First-principles data

Compound, Case, Method, Remark, "Rice-Wang change in cleavage work per impurity atom (negative when embrittling), impurity at its minimum-energy site on either cleaved surface [eV]", "Δ(2γ_int), solute at its most stable site on either fracture surface [J m-2]"
F at the Σ9 (221)[1-10] symmetric tilt grain boundary in bcc Mo, one solute atom per 0.89 nm², r2SCAN meta-GGA, only its sign was checked against measurements, -2.94, -0.53